crystal & method & remark & conduction-band discontinuity ΔE$_C$ [eV] \\
\hline
cation-first Al$_4$AsSb$_3$/Ga$_3$InAs$_4$ interface with Ga$_3$InAs$_4$ under +1% strain & r2SCAN & positive if it keeps its carrier in the second material & 0.794 \\